[DD-PBE0 on HSE06 geometries] alpha-quartz SiO2 in P3221, #154, Zr–vacancy defect pair (Zr_Si–V_Si), charge -1, spin 1/2, about C1 symmetry, nucleus: Si with 4 O at 1.61 to 1.62 Å, 4.15 Å from the atom with the most spin: net spin on the atom (in its Voronoi cell) = 0.000 electrons
[HSE06] monoclinic ZnGaInO4 in P2/m, #10, O self-interstitial (O_i), ordered cation arrangement, net magnetization 0 μB (q = +2), 1 μB (q = +1): mass-weighted displacement ΔQ between the charge states (+2/+1) = 9.49 amu^½ Å, largest displacement of an atom between the charge states (+2/+1) = 0.96 Å